DFT results

formula	space group	system	method	remark	result
strained Ge0.875Sn0.125(001)-(2×1):H, lattice-matched in plane to Ge (strain −1.9%)	-	reaction H* + H* → H2(g) (recombinative desorption) at neighbouring atoms of two dimers in one row (Ge-H and Ge-H), 2.56 nm² simulation cell	HSE06-D3(BJ)//r2SCAN+rVV10	not checked against measurements; one random arrangement of the alloy	reaction energy to the separated products 1.51 eV; ΔE_r to the adsorbed product state, prior to desorption 1.40 eV; E_des (product) 0.11 eV
Ir	Fm-3m	jump of one solute Cr atom into a neighboring Ir vacancy, 2.72 Å jump with fractional vector 0, 0.5, 0.5	RPBE + a wind-force scattering model	the same calculation in r2SCAN missed its lab check; the calculated sign isn't robust; its sign is often wrong in transition metals	wind effective charge–resistivity product K for current along the hop direction (negative if the atom is pushed with the electrons) 25 uOhm cm
vacancy-compensated Sc-doped ZrO2 in the antipolar Pbca structure, 6.25% Sc on cation sites, 1.56% V_O on O sites	-	film constrained in plane to the (001) net of the polar phase, biaxially strained by -2%, own lowest-energy orientation, alloy modeled by one Zr30Sc2O63 SQS	r2SCAN+rVV10	-	volume per cation site 33.64 Å^3; mean in-plane stress (tensile positive) -0.2 GPa
gas-phase ion-pair formation e⁻ + TaCl3(NEtMe) → TaCl3⁻ + NEtMe⁺ (rearranged) + e⁻	-	-	r2SCAN-D4//ωB97X-D3(BJ)	not checked against measurements; a ground state's spin is unsure	thermochemical onset at 0 K 7.79 eV
the reaction Mo(HCl)(NH2)Cl2* → Mo(NH2)Cl2* + HCl* on Mo/N-terminated β-Mo2N(001)	-	-	rev-vdW-DF2	this method missed its lab check; the barrier may be far too high, as the path may not begin at the reactant's lowest pose; further bonds break past the saddle	E_a from the adsorbed reactant 0.59 eV
P-doped amorphous SiO2 (PSG) with eight Si atoms for every P atom (simulation cell Si32P4O74)	-	reaction P=O + NH3 → P(NH2)-OH of one molecule with one P=O bond, at one 1.45 Å P=O bond of the attacked PO4 unit, selected for low transition-state energy, the doubly bonded O bound to 1 P	transition-state theory on r2SCAN+rVV10	not checked against measurements; the glass is a bond-switching model; other bonds change too; may be several orders of magnitude too high; no tunnelling or back reaction	log10 per-bond rate (s⁻¹, equilibrated with 1 bar of gas, 25 °C) -13.6
gas-phase unimolecular decomposition of the BHBr cation to BBr + H⁺	-	-	ωB97M-V//ωB97X-D3(BJ)	not checked against measurements	energy of dissociation at 0 K 8.79 eV
N occupying the oxygen site in amorphous 3:2:1 In-Ga-Zn oxide	-	in place of an O atom that was bonded to Ga at 1.98 and 2.11 Å and In at 2.12 and 2.19 Å, Fermi level at the bottom of the conduction band, with 1/2 N2 and 1/2 O2 as references	DD-PBE0	a learned potential made the glass; not checked against measurements, and a related check on crystals missed; a single hole may be bound too weakly; one site in one model	E_f (q = 0) 4.85 eV
clean Ru(0001)	-	reaction [C4H9S]* + Ta(NMe2)5 → NMe2* + [C4H9S]Ta(NMe2)4 (Ta(NMe2)5 = pentakis(dimethylamido)tantalum) at a full inhibitor layer of butanethiol (bound by BuSH → C4H9S* + ½ H2; 5.7 per nm²), less one molecule per cell,, 1.57 nm² periodic slab model	r2SCAN+rVV10	not checked against measurements; a structure isn't fully relaxed; an inhibitor lifts off the surface, over an unknown barrier; from a constrained structure, not a true saddle	TS energy relative to separated reactants 5.77 eV; transition-state energy relative to the adsorbed state 6.47 eV
Hf0.5Zr0.5O2/SiO2 on Si(001)	-	O atom (bonded to 1 Si at 1.64 Å and 1 Hf at 1.96 Å with an angle of 127°; 2.0 Å into the amorphous SiO2 from the SiO2/Hf0.5Zr0.5O2 interface nearest the channel's upper face) in a stack	PBEsol ΔSCF on HSE06 geometries	atoms' shifts narrowly missed their lab check; one small model of the interface; a final state kept from drawing electrons into an empty level	O 1s core-level shift (CLS) from the average BE inside the amorphous SiO2 covering the channel's upper face -0.73 eV; O 1s ΔBE (initial-state part, ref. mean BE inside a-SiO2 on the top side of the channel) -0.18 eV; core-hole screening component of the oxygen 1s XPS shift from the mean peak position inside the amorphous SiO2 covering the channel's top face -0.55 eV
gas-phase dissociative electron attachment e⁻ + ZnMe(nBu) → Zn(nBu) + CH3⁻	-	-	B2GP-PLYP-D3(BJ)//ωB97X-D3(BJ)	not checked against measurements	thermochemical onset at 0 K 3.08 eV
Ir atom inserted into amorphous Ta2N	-	seeded in the largest open-volume sites and relaxed, site-averaged	DFT-r2SCAN	a learned potential made the glass	electrons lost by Ir at the lowest-barrier hop's transition state (Bader analysis) -1.67 e; QTAIM atomic volume of Ir at the saddle point of the hop with the smallest migration barrier 22.7 Å^3; local moment on the Ir atom at the top of the lowest migration barrier 0.0 Bohr magnetons; nearest-neighbor distance of Ir at the saddle point of the lowest-barrier hop 2.37 angstrom
fluorinated wz-ZnO(10-10) (11.9 F/nm²) with adsorbed SiH2I2	-	coverage 0.75 per nm², reacted: split into SiH2FI (with F from the surface, unbound) and I (on Zn), 1 I-Si bond opened	ωB97M-V//r2SCAN+rVV10	not checked against measurements; the surface is metastable, as it has a lower form; other products may be lower	energy change on reactive adsorption of the gas-phase molecule (negative if exothermic) -1.99 eV
gas-phase dissociative ionization e⁻ + Rh(C5Me5)(C2H4) → Rh(C5Me5)⁺ + C2H4 + 2 e⁻	-	-	B2GP-PLYP-D3(BJ)//ωB97X-D3(BJ)	not checked against measurements	thermochemical onset at 0 K 7.86 eV
a-In-Ga-O (cation ratio In:Ga = 3:1)	-	O atom (bonded to 4 In; 2.55 Å from the defect) at interstitial H (charge -1; as a hydroxyl; nearest metals In at 2.6 Å, Ga at 2.6 Å, In at 2.8 Å, In at 2.8 Å and In at 3.1 Å)	DFT-r2SCAN	such values missed their lab check; a learned potential made the glass; it may ionize in a larger cell; metals trap two of the electrons, and in HSE06 such forms are almost never as stable as charge +1; includes a lasting rearrangement of the glass	C_Q(¹⁷O) 2.46 MHz; quadrupolar asymmetry 0.24
homogeneous gas reaction in which Mo(CO)5 oxidatively adds CH3OH to afford MoH(CH3O)(CO)5	-	-	transition-state theory with Eckart tunneling on ωB97M-V//ωB97X-D3(BJ)	this method missed its lab check on rates; may be far slower at low pressure	log10 of the bimolecular rate constant in cm³/(molecule·s) at 100 °C (high-pressure limit) -27.0; log10 of the bimolecular rate constant in cm³/(molecule·s) at 200 °C (high-pressure limit) -24.3; log10 of the bimolecular rate constant in cm³/(molecule·s) at 300 °C (high-pressure limit) -22.4; log10 of the bimolecular rate constant in cm³/(molecule·s) at 400 °C (high-pressure limit) -21.1
gas-phase dissociative ionization e⁻ + AlCl2(OPh) → AlCl(OPh)⁺ + Cl + 2 e⁻	-	-	PBE0-D3(BJ)//ωB97X-D3(BJ)	not checked against measurements	thermochemical onset at 0 K 12.42 eV
wurtzite AlN with Sc on 33.3% of the cation sites, with the dopants confined to every second basal plane	-	stress-free, Al32Sc16N48 cell, uniform polarization reversal through the layered hexagonal structure	DFT-r2SCAN	the same calculation in r2SCAN+rVV10 missed its lab check; real films switch at far lower fields	intrinsic E_c from the steepest slope of the path (forward) 17.8 MV/cm; intrinsic E_c from the steepest slope of the path (backward) 17.9 MV/cm
InGaZnO4 in the amorphous phase	-	O atom (of a hydroxyl; neighbours Zn at 2.00 Å (which has 4 O), In at 2.17 Å (5 O); H at 0.970 Å; 0.97 Å from the defect) at interstitial H (charge +1; as a hydroxyl; nearest metals Zn at 2.4 Å, Ga at 2.5 Å, In at 2.8 Å, In at 2.9 Å and Zn at 2.9 Å), 1 eV smearing, energy calibration from the experimental ZnO peak position	r2SCAN with a full core hole	not checked against measurements; a learned potential made the glass; includes a lasting rearrangement of the glass	σ_peak (O K-edge absorption, 1st of 2 peaks) 1.23 Mb; cross section at the 2nd of 2 maxima in the O K-edge NEXAFS 0.50 Mb
O2 on the bare p(2×2)-reconstructed Ge(100) surface with buckled dimers	-	associative (non-dissociative) adsorption at 0.78 nm⁻²	ωB97M-V//r2SCAN+rVV10	the same calculation in r2SCAN+rVV10 missed its lab check; at best metastable, as a reacted form is lower in r2SCAN+rVV10	adsorption energy (negative if bound) -1.81 eV
gas-phase ion-pair formation e⁻ + GaH2(OEt) → GaH2⁻ + OEt⁺ (rearranged) + e⁻	-	-	PBE0-D3(BJ)//ωB97X-D3(BJ)	not checked against measurements	thermochemical onset at 0 K 9.07 eV
gas-phase reaction CrO2(OiPr)2 → CrO2H(OiPr) + Me2CO	-	-	ωB97M(2)//PBE0-D3(BJ)	not checked against measurements	reaction enthalpy at 298 K 145.0 kJ/mol
Al(CH3)3 adsorbed on Al-terminated RuAl(100) precovered with 6.5 CH3 per nm²	-	1.07 nm² cell	rev-vdW-DF2	-	shortest C-Al distance (adsorbate C, surface Al) 2.45 angstrom; longest aluminum-carbon bond length in the adsorbate 2.01 angstrom
zinc-blende SiGe	F-43m	P on Si's site next to a vacancy of Si, an ordered alloy, charge 0, spin 1/2, about C1 symmetry, nucleus: Ge with 3 Si at 2.42 to 2.50 Å, 3.64 Å from the atom with the most spin	DFT-HSE06	the ground state is unsure	net spin within the atom's Voronoi cell 0.062 electrons; integrated s spin density inside the atomic PAW sphere 0.010 electrons; l = 1 component of the spin population in the atom's PAW sphere 0.025 electrons; N_d↑ − N_d↓ in the atom's PAW sphere 0.001 electrons